According to r²SCAN+rVV10 on rescaled r²SCAN geometries, H bound to the Ru vacancy in tetragonal RuO2 [P42/mnm, no. 136] (H next to 1 O) (remark: not checked against measurements; run without spin, though r2SCAN would give the crystal moments) has a binding energy Eb between the vacancy and the H interstitial (zero-point vibrations omitted, positive if binding is favourable) of 1.38 eV.

According to RPBE on rescaled r²SCAN geometries, H bound to the Ni vacancy in trigonal Ni2Al3 [P-3m1, no. 164] (H next to 2 Al) (remark: not checked against measurements) has a binding energy Eb between the vacancy and the H interstitial (zero-point vibrations omitted, positive if binding is favourable) of 0.28 eV and an energy released when the vacancy captures an interstitial H atom (positive if exothermic, with r²SCAN zero-point correction) of 0.32 eV.